First-principles data

1. H-covered Si(001)-2×1, reaction SiH3CH3(g) + H* → SiH2CH3* + H2(g) (exchange with a surface group; the two bonds swap partners) at a surface Si atom, 2.36 nm² cell: r2SCAN+rVV10 (remark: not checked against measurements) reactant Ead (negative for exothermic adsorption) -0.23 eV, reaction energy after byproduct desorption, relative to the separated reactants -0.20 eV, E(adsorbed products before desorption) − E(separated reactants) -0.24 eV, energy cost of releasing the product molecule from the surface into the gas phase 0.04 eV
2. α-cristobalite SiO2(101) with 4.9 single silanols per nm², reaction O-SiMe3* + H → O-SiMe2(CH2)* + H2 (hydrogen abstraction by a radical; following O-H* + SiMe3(NMe2) → O-SiMe3* + HNMe2; the grafted Si is bonded to one O of the surface), 1.63 nm² cell: rev-vdW-DF2//r2SCAN+rVV10 (remark: not checked against measurements) pre-reaction adsorption energy, negative when bound -0.04 eV, net reaction energy including product desorption, from separated reactants to separated products -0.23 eV, energy of reaction from isolated reactants to adsorbed products, before any product desorbs -0.26 eV, E_des (product) 0.02 eV